DFT results

GGA-PBE predicts that Ce2Ir5B2 [R-3m, No. 166] has a net magnetic moment of 0.00 μB per atom. r²SCAN gives a (01-12) slab of Mo6SbS8 [R-3, No. 148] a work function of 5.20 eV. r2SCAN+rVV10 predicts that PaTe [Pm-3m] (no spin) has a formation energy of -0.72 eV per atom. B3LYP-D3(BJ) saddle energies with OrbMol vibrations in Eyring rates gives HF with formic acid, 175 °C, 3000 Pa (remark: the pressure is the additive's, beside 1,000 Pa of HF) a helper's share of the nitride's rate of 0.99, a log10 of the nitride's etch rate in nm/min of -1.04 and a log10 of the selectivity for nitride of 6.07.